We ran PBEsol ΔSCF on r²SCAN+rVV10 geometries on a surface Mo atom (bonded to O and 10 Mo, and to C of the adsorbate; 1.1 Å below the adsorbate-free surface's top heavy atom; one of 2 alike) beside reacted AlMe2(OiPr) (split into C4H10AlO (on Mo and O) and CH3 (on Mo)) on Mo(110) with half a monolayer of O adsorbed at three-fold hollows in a (2×1) pattern (adsorbate coverage of 0.89 per nm²) (remark: its lab check passed, but had no case like this; other products may be lower) and found that its core-level Mo 3d5/2 binding energy (from the Fermi level, calibrated to one measured line) is 227.96 eV and its core-level Mo 3d5/2 binding-energy shift (relative to the substrate's own line) is 0.07 eV.